First-principles data

Crystal, Space group, Case, Theory, Remark, Result
BN, "F-43m, cubic", "O–C defect pair (O_N–C_N), charge +1, C1 but nearly Cs symmetry, atom: the defect's O, with 4 B as neighbours", r²SCAN, -, "single-atom (Einstein) wavenumber (stiffest axis, with all other atoms held) 641 cm-1; single-atom (Einstein) wavenumber (middle axis, with all other atoms held) 623 cm-1; single-atom (Einstein) wavenumber (softest axis, with all other atoms held) 603 cm-1"
CaF2, Fm-3m, "Si migration by the interstitial mechanism, path: the lowest for long-range travel, charge 0", r²SCAN, a rival form or path lies close; not checked against measurements, lowest principal value of the saddle's elastic dipole less the ground state's orientation average (positive if it expands the crystal) -4.8 eV; middle principal value of the saddle's elastic dipole less the ground state's orientation average (positive if it expands the crystal) -2.1 eV; highest principal value of the saddle's elastic dipole less the ground state's orientation average (positive if it expands the crystal) 7.6 eV
alpha-Al2O3, R-3c, "Ga on Al's site next to Ga on Al's site, charge +1, spin 1/2, about C1 symmetry, nucleus: Ga with 5 O at 1.84 to 2.04 Å, part of the defect, 2.39 Å from the atom with the most spin", PBEsol on HSE06 geometries, the isotropic part lacks core polarization, isotropic ⁶⁹Ga hyperfine coupling a -29.9 MHz; axial ⁶⁹Ga hyperfine coupling b (A∥ = a + 2b) 1.65 MHz
wurtzite AlN, P63mc, "S on N's site next to a vacancy of N, charge -1, spin 1/2, about C1 symmetry, nucleus: N with 4 Al at 1.86 to 1.97 Å, 4.7 Å from the atom with the most spin", DD-PBE0 on HSE06 geometries, -, isotropic ¹⁴N hyperfine coupling a 22.2 MHz; axial ¹⁴N hyperfine coupling b (A∥ = a + 2b) 1.72 MHz; quadrupole coupling eQVzz/h of ¹⁴N -0.43 MHz; net spin on the atom (in its Voronoi cell) 0.041 electrons
hydroxylated (101) face of α-cristobalite SiO₂ with 4.9 OH nm⁻² present as single silanols, -, "band of the Si-O stretch of OH bonded to Si (2 modes per cell) at the reacting site before the step Hf-O-H* + SiCl4 → Hf-O-SiCl3* + HCl (earlier: HfCl4 binds at O-H and loses Cl as HCl, then H2O replaces the grafted group's Cl with OH, releasing HCl (three times)), 1.6 nm² cell", GGA-PBEsol, such values missed their lab check in r2SCAN+rVV10, harmonic wavenumber (intensity-weighted mean) 942 cm-1
adsorbed atomic I on Si-terminated TaSi₂(10-12) precovered with 17.7 × 10¹⁴ Ta atoms/cm², -, 1.53 nm² cell, rev-vdW-DF2, the surface itself rearranges; the layer has a lower arrangement that the search missed, shortest bond from adsorbate I to surface Ta 2.95 Å
NH3 adsorbed on Rh(111) precovered with 3.0 PF3 per nm², -, 1.01 nm² cell, RPBE//rev-vdW-DF2, the same calculation in rev-vdW-DF2 missed its lab check on clean surfaces, adsorption energy (negative if bound) -0.67 eV; change in adsorption energy from the clean surface (positive if weaker) -0.08 eV
product complex (PC) for the ligand exchange TaF₅(g) + GeH₄(g) → TaHF₄(g) + GeH₃F(g), -, singlet, ωB97X-D3(BJ), -, Ta-F distance (bond that the reaction breaks) 2.23 Å; Ta-F Mayer bond order (bond that the reaction breaks) 0.28; Ge-H distance (bond that the reaction breaks) 2.57 Å; Ge-H Mayer bond order (bond that the reaction breaks) 0.05; Ta-H distance (bond that the reaction forms) 1.79 Å; Ta-H Mayer bond order (bond that the reaction forms) 0.90
Ge_1 on clean MgO(100), -, -, GGA-PBEsol, not checked against measurements, adsorption energy from the free atom (negative if bound) -1.725 eV
amorphous In-Ga mixed oxide with a molar In-to-Ga ratio of 1:1, -, "O atom (bonded to 2 In and 1 Ga; 2.80 Å from the defect) at an O vacancy (charge +2; the missing O was bonded to 3 In; nearest metals In at 2.7 Å, In at 2.7 Å, Ga at 2.8 Å, In at 2.9 Å and In at 3.2 Å)", r²SCAN, such values missed their lab check; a learned potential made the glass, quadrupole coupling C_Q of ¹⁷O 4.69 MHz; field-gradient asymmetry η 0.43
SiGe (F-43m) at a substitutional S doping level of 3.7×10²⁰ cm⁻³ (Si-site dopant fraction x = 1.56%), -, "ordered alloy, periodic array of neutral dopants, at the undoped r2SCAN lattice, site symmetry -43m, no spin-orbit coupling", LAK on r2SCAN geometries, "not checked against measurements; another form is close in energy, and other methods may prefer it; its carriers are neither clearly free nor bound", energy of the conduction valley at L relative to the band edge (undoped host) 0.451 eV
bare rutile TiO2(110), -, "ligand transfer O* + Htfac → O-H* + tfac* (tfac = trifluoroacetylacetonate), which hands tfac to a top Ti atom (originally bonded to 5 O), 1.15 nm² cell", r2SCAN+rVV10, sensitive to the slab's thickness, Bader charge of the reacting Ti atom at the transition state 2.34 e; Bader charge of the reacting H atom at the transition state 0.66 e
"InN (0001) growth surface, 2×2, with N adatoms and H surface coverage", -, "reaction NH2(g) + H* → NH3(g) (abstraction by a radical) at a surface N adatom, 1.30 nm² cell", r2SCAN+rVV10, this method missed its lab check on barriers, transition-state energy (relative to the separated reactants) -0.89 eV; reverse barrier (from the adsorbed products) 0.02 eV
SiH₃SiH₂ adsorbed on Si-terminated Mo₃Si(110) precovered with 8.9 Cl per nm², -, 1.35 nm² cell, r2SCAN+rVV10//rev-vdW-DF2, "the same calculation in rev-vdW-DF2 missed its lab check on clean surfaces; the layer rearranges into a higher form than its reference, and a lower one may exist; an adsorbate has partly split", change in adsorption energy from the clean surface (positive if weaker) 2.73 eV
"initially bare Cu(100), after adsorbing 7.9 F per nm²", -, "reaction HF(g) → F(surface) + 1/2 H2(g), 1.01 nm² cell", rev-vdW-DF2//r2SCAN+rVV10, r2SCAN+rVV10 missed its lab check, mean reaction energy (from zero up to this coverage) -0.19 eV
orthorhombic HfO2(100) on amorphous SiO2, -, Hf atom (bonded to 7 O at 2.00 to 2.30 Å; 3.0 Å from the defect's centre; 1.1 Å into the orthorhombic HfO2 from the interface) at interstitial H (charge +1; 1.4 Å into the amorphous SiO2 from the interface) in a stack, HSE, one small model of the interface, intrinsic-atomic-orbital (IAO) charge of Hf (ground state) 1.62 e
amorphous InGaZnO_x (In/Ga/Zn molar ratio 2/3/1), -, nearest metal to an H on metal at interstitial H (charge -1), r²SCAN, such values missed their lab check; a learned potential made the glass; most sites include a lasting rearrangement of the glass; most sites probably have a lower form, size of the quadrupole coupling C_Q of ⁷¹Ga (mean over 15 sites where that is Ga) 19.6 MHz; size of the quadrupole coupling C_Q of ⁷¹Ga (lowest of 15 sites where that is Ga) 10.0 MHz; size of the quadrupole coupling C_Q of ⁷¹Ga (highest of 15 sites where that is Ga) 35.5 MHz; scatter (1σ) of the size of the quadrupole coupling C_Q of ⁷¹Ga (over 15 sites where that is Ga) 8.0 MHz; size of the quadrupole coupling C_Q of ⁷¹Ga (mean over the 7 sites where it's bonded to 3 O and 1 H) 21.5 MHz; size of the quadrupole coupling C_Q of ⁷¹Ga (mean over the 6 sites where it's bonded to 4 O and 1 H) 16.7 MHz
SiH₂Cl₂ adsorbed on Br-terminated Si(100)-(2×1) with one Br per dimer atom, -, "coverage 0.85 per nm², intact", r2SCAN+rVV10, -, deformation energy of the surface 0.00 eV; deformation energy of the adsorbate 0.00 eV; interaction energy of the deformed adsorbate and surface -0.27 eV; nonlocal dispersion term of the adsorption energy -0.18 eV; zero-point energy change on adsorption 0.01 eV; highest harmonic wavenumber of the adsorbate 2286 cm-1
gaseous NbF4(NHtBu)⁻, -, "doublet, anion of: (tert-butylamido)tetrafluoroniobium", ωB97X-D3(BJ), -, highest Hirshfeld spin population on one F atom 0.06; Hirshfeld spin population on the tert-butylamido ligand 0.06
β-Ga2O3, C2/m, "C on O's site, on the 4i site with 3 Ga neighbours at a mean 1.87 Å", HSE, a further charge may be stable, highest stable charge 6 e
diffusion of the interstitial F along the Σ3 (112)[1-10] symmetric tilt grain boundary in L12 Al3Sc, -, -, GGA-PBEsol, not checked against measurements, "migration barrier (along [1-10]) 0.64 eV; migration barrier (along [11-1]) 1.12 eV; migration barrier in the easiest direction minus the bulk's 0.14 eV; migration barrier in the easiest direction minus the bulk's, plus the segregation energy -0.87 eV"
ferroelectric orthorhombic HfO₂, -, "H–Al defect pair (Hᵢ–Al_Hf), charge +1, spin 1/2, about C1 symmetry, nucleus: Hf with 7 O at 2.05 to 2.26 Å, 2.13 Å from the atom with the most spin", PBEsol on HSE06 geometries, "a lower, rearranged state exists; the electron may be partly the host's own", net spin on the atom (in its Voronoi cell) -0.006 electrons
"La/V co-substituted Hf₀.₅Zr₀.₅O₂ (monoclinic, P21/c) with cation fractions of 9.38% and 9.38%, respectively", -, "stress-free, one quasi-random Hf13Zr13La3V3O64 cell", r2SCAN+rVV10, not checked against measurements, mean optical permittivity 5.01
adsorbate-free Ta(110) surface, -, "ordered monolayer of the phosphonic acid C6H6F9O3P (R-PO(OH)2 → RPO3H* + ½ H2, R = 1H,1H,2H,2H-perfluorohexyl), 2.61 molecules per nm², 1 per cell", rev-vdW-DF2, not checked against measurements, "reaction energy per molecule (from the uncoated surface and the gas, negative if favourable) -3.45 eV; reaction energy per area (from the uncoated surface and the gas, negative if favourable) -9.0 eV/nm²; work function of the uncoated surface 5.02 eV"
K substituted at the Ru position in non-crystalline Ru₅₀Ti₅₀, -, mean over sites, r²SCAN, not checked against measurements; a learned potential made the glass, substitution energy (against bulk K and bulk Ru) 4.98 eV
Co interstitial in a-Al₃O₃N, -, "charge +2, Fermi level at mid-gap, mean over cells' lowest sites", PBEsol on r2SCAN geometries, not checked against measurements; a learned potential made the glass; the glass settled further in some cells, solution energy (against bulk Co) 2.79 eV; solution energy (against a free Co atom) -3.03 eV
diamond (C), -, "Sn–Mg defect pair (Sn_C–Mg_C), charge +1, spin 1/2, about Cs symmetry, nucleus: C with 4 C at 1.52 to 1.55 Å, 2.37 Å from the atom with the most spin, mean of 4 alike", DD-PBE0 on HSE06 geometries, -, isotropic ¹³C hyperfine coupling a 7.25 MHz; axial ¹³C hyperfine coupling b (A∥ = a + 2b) 2.44 MHz; net spin on the atom (in its Voronoi cell) 0.016 electrons
bare Ir(111), -, "C atom (bonded to 3 C) of intact adsorbed (1,5-cyclooctadiene)(ethylcyclopentadienyl)iridium, coverage 0.63 per nm²", RPBE ΔSCF on r2SCAN+rVV10 geometries, "its lab check passed, but had no case like this; partly dissociated, with a bond stretched by over 18%; a charge-transfer final state, so the main line may lie higher", "core-level C 1s binding energy (from the Fermi level, calibrated to one measured line) 283.30 eV"
MgAl2O4 spinel, Fd-3m, Er on Al's site, DD-RSH-CAM, a charge may not be stable; the host's gap may be too wide; 4f levels left out, transition level above valence band (-1/-2) 9.13 eV; transition level below conduction band (-1/-2) 0.11 eV
"Al(CH₃)₃* → Al(CH₃)₂* + CH₃* on Br-precovered, Al-terminated Al₃Ti(110) (8.6 Br/nm²)", -, 1.4 nm² cell, rev-vdW-DF2, "this method missed its lab check on clean surfaces' barriers; the surface itself rearranges; the layer rearranges into a lower form than its reference; an adsorbed state may be short-lived; it may split as it lands; the layer has a lower arrangement that the search missed; counts from the reactant's rearranged layer; the top may be too high, as its layer is in a higher form than the reactant's; may include a further rebuilding of the surface", activation barrier from the adsorbed reactant 0.70 eV
SiH₂CH₃ on Si-terminated NiSi₂(111) with 1.7 preadsorbed PF₃ per nm², -, 1.15 nm² cell, rev-vdW-DF2, an adsorbed state may be short-lived, shortest bond from adsorbate Si to surface Si 2.35 Å; C-H bond length within the adsorbate 1.10 Å; C-Si bond length within the adsorbate 1.88 Å; Si-H bond length within the adsorbate 1.50 Å
Cu2O, Pn-3m, "Cl on O's site, net spin 1 μB at charge 0 and 0 μB at charge -1, in a metastable form at charge 0", HISS, "it has rearranged away from the named sites; one charge is never the lowest (negative U); one vibration describes it poorly; other motions may carry the capture; such barriers missed their lab check, and real ones can be far lower", Marcus capture barrier (electron capture at charge 0) 1.65 eV